Simulation summary

bare W(110) versus amorphous Si3N4 with 4.3 NH2 and 4.3 NH per nm², initial uptake of (tert-butylimido)tris(dimethylamido)tantalum after the inhibitor aniline (100 Pa; a layer with a one-molecule gap in each cell wherever it stays), precursor at 10 Pa by transition-state theory on optB88-vdW//r²SCAN+rVV10 (no better than guessing on published processes) (remark: r2SCAN+rVV10 missed its lab check on sticking probabilities; first steps on ideal surfaces, not a film's selectivity; one patch of a glass that a learned potential made; the slab has a lower form; this approach missed its lab check on selectivity; uptake on W(110) may be too high) → lg of the substrate-to-substrate uptake rate ratio, W(110) divided by Si₃N₄, T = 150 °C 0.0